First-principles data

When monoclinic LuLi₃At₆ (C2) is calculated with r²SCAN+rVV10, the heat of formation is -1.19 eV/atom. When the cubic PdLa(221) surface (Pm3̄m) is calculated with DFT (r2SCAN), the work function is 2.68 eV. When monoclinic SrBa₂C₄N₂ (P2₁/c) (temperature: 300) is calculated with Boltzmann equation in PET-MAD, on a structure that the potential relaxed and DFT didn't, the mean lattice thermal conductivity κL at 300 K (BTE, machine learning potential) is 1.62 W/(m·K), the κL along the highest-κL direction (BTE, MLIP, 300 K) is 1.81 W/(m·K), the lattice thermal conductivity along the least conductive direction at 300 K (BTE, machine-learned potential) is 1.43 W/(m·K), the MLIP-based Boltzmann-transport lattice thermal conductivity anisotropy (highest/lowest direction) at 300 K is 1.26, the average isotopically pure lattice thermal conductivity at 300 K (BTE, machine-learning potential) is 1.62 W/(m·K) and the average phonon linewidth-to-frequency ratio at 300 K from the Boltzmann transport equation with a machine-learned interatomic potential is 4.58 %. When triclinic GaAl(H₂S)BrCl₅·H₂O (P1) (gap: G0W0) is calculated with G0W0 from r²SCAN, the theoretical minimum direct G0W0 band gap without excitonic effects is 7.49 eV. When SnSi (F-43m) (temperature: 300) is calculated with Boltzmann equation in r²SCAN, the avg. lattice thermal conductivity (LTC) at 300 K with the r2SCAN meta-GGA is 81.5 W/(m·K), the lattice contribution to the thermal conductivity along the least conducting axis at 300 K, calculated by solving the BTE with the r²SCAN functional is 81.52 W/(m·K), the max-to-min anisotropy ratio of the phonon thermal conductivity at 300 K from r²SCAN BTE calculations is 1.00, the ⟨Γ/ω⟩ (phonon BTE, r2SCAN, 300 K) is 0.13 % and the r2SCAN BTE coherent share of κ_lat at 300 K is 0.31 %. When the trigonal SnHg₂(011̄2) surface (P3̄m1) is calculated with r²SCAN+rVV10 (remark: perhaps lowered by a distortion), the surface formation energy is 0.37 J m-2. When monoclinic Zn₂Si₂SbAs₃ (C2) is calculated with AMSET without the carriers' screening of phonons (r²SCAN's bands fitted to HSE06's, with spin-orbit coupling), the polar optical phonon (POP) fraction of intrinsic hole scattering at 600 K is 88 %, the AMSET peak σS² along the most favorable axis divided by σS² along the least favorable axis at equal p-type doping and 600 K is 1.2, the σ (p = 10¹⁹ cm⁻³, 600 K, AMSET) is 156 S/cm and the μh (p = 10¹⁹ cm⁻³, 600 K, AMSET) is 98 cm2/V·s. We ran DFT (r2SCAN) on TiVO3 (R-3) and found that its net magnetic moment μ is 0.00 μB per atom. We ran DFT (r2SCAN) on TmMg7Pd8Sn8 (F-43m) and found that its volume is 21.2 A^3/atom. When cubic Al₄Cr (Im3̄m) is calculated with DFT-PBEsol, the shear modulus G is 70 GPa and the modulus of elasticity in tension is 168 GPa. We ran hybrid DFT (HSE06) on orthorhombic Ti₂ScLiO₆ (Pmc2₁) and found that its theoretical Eg is 4.89 eV. We ran an independent-particle absorption spectrum (r²SCAN, shifted to HSE06's gap) on orthorhombic AuCaO₂ (Cmce) and found that its theoretical absorption onset relative to the band gap is 0.29 eV, its 589 nm birefringence is 0.985 and its refractive index at 589 nm is 2.81.